DFT results

Within HSE06 ΔSCF on r²SCAN+rVV10 geometries, a Cl atom (in BCl2; bonded to B; one of 2 alike) of reacted BCl3 (split into BCl2 (on O) and Cl (on Si)) on am-SiO2 with a surface F concentration of 4.1 at./nm² (at a coverage of 0.69/nm²) (remark: not checked against measurements; one small patch, and a learned potential made the glass; the surface is metastable, as it has a lower form; other products may be lower) is found to have a ΔBE(Cl 2p3/2) vs. Cl bonded to B in BCl3(g) of -0.57 eV.